DFT results

Formula  Space group  System  Method  Result
Hf₂TiO₆  P4₂/mnm  (001) surface plane, 9.4 Å thick film  HSE  avg. NN distance rNN 1.902 Å; geometric slab thickness excluding atomic radii 7.835 Å; shortest interatomic distance d_min 1.824 Å
GeSc₂Te₄  I-4m2  (100) surface plane, 5.9 Å thick film  r²SCAN  avg. NN distance rNN 2.777 Å; geometric slab thickness excluding atomic radii 3.774 Å; shortest interatomic distance d_min 2.734 Å
zirconium monosulfide (ZrS)  -  (100)-cut slab, roughly 9 Å in thickness, outermost S sites occupied by O  GGA-PBEsol  avg. NN distance rNN 2.265 Å; z_max − z_min of the atomic positions 6.637 Å; first-neighbor distance from a substitutional site to the film's host atoms 2.010 Å
Co4PtNi3  R3m  (11-20) surface, 3.8 Å film  GGA-PBEsol  avg. NN distance rNN 2.325 Å; geometric slab thickness excluding atomic radii 2.764 Å; shortest interatomic distance d_min 2.194 Å
Ag3Sn4  C2/m  (001) surface, 11.1 Å film  r²SCAN  avg. NN distance rNN 2.827 Å; geometric slab thickness excluding atomic radii 8.962 Å; shortest interatomic distance d_min 2.798 Å
ScAu₄  I4/m  (001) surface plane, 6.0 Å thick film  r²SCAN  avg. NN distance rNN 2.849 Å; geometric slab thickness excluding atomic radii 4.035 Å; shortest interatomic distance d_min 2.811 Å
Sc₂NiAs  -  (010)-cut slab, ≈9-Å-thick layer with the outermost Ni substituted by Pd, indices in the ordered crystal's lattice basis  GGA-PBEsol  avg. NN distance rNN 2.589 Å; z_max − z_min of the atomic positions 7.630 Å; first-neighbor distance from a substitutional site to the film's host atoms 2.562 Å
ZnMoO4  P2/c  (110) surface, 7.2 Å film  HSE  avg. NN distance rNN 1.793 Å; geometric slab thickness excluding atomic radii 7.853 Å; shortest interatomic distance d_min 1.685 Å
Pb6S5Te  P2/m  (110) surface, 11.0 Å film  HSE  avg. NN distance rNN 2.768 Å; geometric slab thickness excluding atomic radii 9.614 Å; shortest interatomic distance d_min 2.641 Å
SnSi₃CGe₃  Amm2  (010) surface plane, 8.2 Å thick film  GGA-PBEsol  avg. NN distance rNN 2.216 Å; geometric slab thickness excluding atomic radii 8.527 Å; shortest interatomic distance d_min 1.891 Å
Co2Zn2Ga  P4/mbm  (100) surface, 11.8 Å film  GGA-PBEsol  avg. NN distance rNN 2.344 Å; geometric slab thickness excluding atomic radii 10.29 Å; shortest interatomic distance d_min 2.231 Å
Ba₂GeO₂Te₂  P2₁/m  (010) surface plane, 12.8 Å thick film  GGA-PBEsol  avg. NN distance rNN 2.234 Å; geometric slab thickness excluding atomic radii 12.44 Å; shortest interatomic distance d_min 1.770 Å